Compound; Case; Method; Result
[Cu(CH2N5)(OH)]- in aqueous media; "linear, singlet, ligand bound by 1 ring N; ligand, in any protonation state: 5-aminotetrazolate"; B3LYP-D4/C-PCM with no outer waters; "Cu-N(ring) coordination bond length 1.880 Å; Cu–O_OH distance 1.845 Å"
[Cu(CH2N5)(H2O)5]+ in aqueous media; "octahedral, doublet, ligand bound by 1 ring N; ligand, in any protonation state: 5-aminotetrazolate"; B3LYP-D4/C-PCM with no outer waters; "Cu-N(ring) coordination bond length 1.963 Å; minimum Cu–O(H2O) bond distance 2.018 Å; longest Cu–OH2 bond length 2.377 Å"